RPBE ΔSCF on r²SCAN+rVV10 geometries predicts that a surface Ru atom (bonded to 6 Al and 4 Ru, and to O of the adsorbate; level with the adsorbate-free surface's top heavy atom; one of 4 alike) beside reacted O2 (split into 2 × O (on Al and Ru)) on clean RuAl(110) slab (coverage 1.00 per nm²) (remark: its lab check passed, but had no case like this; other products may be lower) has a XPS chemical shift of Ru 3d5/2 from the substrate component of -0.09 eV.
CCSD(T)//ωB97X-D3(BJ) predicts that electron-impact dissociative attachment of C2HF gas forming C2F and H⁻ (parent molecule: fluoroacetylene) (remark: not checked against measurements) has a thermodynamic energy threshold E_thr at 0 K of 5.02 eV.
transition-state theory on optB88-vdW//r²SCAN+rVV10 predicts that RuO4 adsorbed on a full inhibitor layer of butyltrihydroxysilane (bound by Si(nBu)(OH)3 → SiC4H11O3* + H*; 2.8 per nm²) on methyl-functionalized amorphous SiO2 (model of SiOCH) with 2.8 Si-CH3/nm² and 1.4 OH/nm² (1.45 nm² cell, gas at 10 Pa) (remark: not checked against measurements; one patch of a glass that a learned potential made; the slab may have a lower form; with estimated vibrations) has a log10 of the fractional coverage of physisorbed or chemisorbed intact molecules in equilibrium with the gas at 250 °C, not counting reactions of -6.5.
scalar-relativistic r²SCAN predicts that a neutral Ni atom interacting with a neutral As atom in vacuum (lowest electronic state found, head-on collision, by centre-of-mass energy) (remark: not checked against measurements) has a turning-point distance for a collision energy of 1 eV of 1.648 Å, a turning-point distance for a collision energy of 3 eV of 1.570 Å, a turning-point distance for a collision energy of 10 eV of 1.419 Å, a turning-point distance for a collision energy of 30 eV of 1.223 Å, a turning-point distance for a collision energy of 100 eV of 0.992 Å and a turning-point distance for a collision energy of 300 eV of 0.785 Å.
rev-vdW-DF2//r²SCAN+rVV10 predicts that the reaction [CH2O3S]H* + RuO4 → [CH2O3S]ORuO2(OH)* at a full inhibitor layer of methanesulfonic acid (bound by MeSO3H → CH3SO3* + ½ H2; 5.4 per nm²) on clean Cu(111) (1.48 nm² cell) (remark: not checked against measurements; an unconfirmed saddle; the adsorbed precursor is ionized, so this holds only at about one per cell; the reference layer relaxed to a lower form) has an energy barrier with respect to the adsorbed state of 1.49 eV.
r²SCAN+rVV10//rev-vdW-DF2 gives the reaction Ru(dmbd)(CO)* → Ru(CO)* + dmbd* on Ru(0001) (dmbd: 2,3-dimethylbutadiene) (remark: this method puts whole depositions too far uphill) a reaction energy at infinite separation of the adsorbed species of 0.01 eV.
r²SCAN-D4//ωB97X-D3(BJ) predicts that F atom loss from gaseous SiF4(NH3) to form SiF3(NH3) (remark: not checked against measurements) has a 0 K bond dissociation energy of 6.69 eV.
scalar-relativistic MP2 gives a neutral Ga atom interacting with a neutral Mo atom in vacuum (lowest electronic state found, spin-unrestricted) (remark: unlike r2SCAN's) a net number of unpaired electrons at 1.3 Å of 1.
LAK on r²SCAN geometries gives an In atom (neighbours O at 2.03, 2.04, 2.20, 2.22 and 2.30 Å; H at 2.19 Å; nearest metal Ga at 3.07 Å; 2.19 Å from the defect) at an O vacancy holding two H (charge +1; as two H on metals; the missing O was bonded to 1 In and 2 Ga; nearest metals Ga at 1.8 Å, In at 2.4 Å, In at 3.1 Å, Ga at 3.3 Å and Ga at 3.4 Å) in amorphous In-Ga mixed oxide with a molar In-to-Ga ratio of 1:2 (remark: a learned potential made the glass; the isotropic part lacks core polarization; this form is never the stable one in HSE06) an isotropic part of the ¹¹⁵In hyperfine tensor of -102 MHz, a ¹¹⁵In hyperfine interaction along the principal axis of weakest coupling of -88.0 MHz, a middle eigenvalue of the In-115 hyperfine matrix (ordered by magnitude) of -104 MHz and a principal hyperfine parameter A_ii of ¹¹⁵In (largest in magnitude) of -115 MHz.
HISS + transition-state theory with a kT/h prefactor gives a regular Ga-O bond near the interface of amorphous Al2O3 on β-Ga2O3(-201) (1.8 Å into the β-Ga2O3 from interface 1, total charge 0, reaction: Ga-O + H2 → Ga-H + H-O) (remark: one path at one site in one model; the reactants have a lower arrangement; not checked against measurements) a log10(k_f/s⁻¹) with zero-point energy correction at 125 °C of -1.1 and a log10(k_f/s⁻¹) with zero-point energy correction at 400 °C of 4.9.
r²SCAN predicts that an O atom (bonded to 1 In and 2 Zn; 3.90 Å from the defect) at interstitial H (charge -1; as H on metal; nearest metals Zn at 1.6 Å, In at 2.5 Å, Zn at 2.7 Å, Zn at 3.0 Å and In at 3.1 Å) in InGaZnO4 in a low-density amorphous state at 4.75 g/cm³ (remark: such values missed their lab check; a learned potential made the glass; usually not the lowest form at this charge; includes a lasting rearrangement of the glass) has a C_Q(¹⁷O) of 5.69 MHz and a quadrupolar asymmetry parameter η_Q of 0.32.
HSE06 + transition-state theory with a kT/h prefactor gives regular O atom near the a-Al2O3/a-In3GaZn2O8 interface (3.9 Å into the amorphous In3GaZn2O8 from interface 1, total charge +1, reaction: O-H → H on another O, sought towards the channel's middle) (remark: one path at one site in one model; may include a change elsewhere in the stack; more than one step, with one saddle converged; the products have a lower arrangement; not checked against measurements) a base-10 logarithm of the reverse rate constant (s⁻¹) including zero-point energy at 125 °C of 8.9 and a base-10 logarithm of the reverse rate constant (s⁻¹) including zero-point energy at 400 °C of 10.7.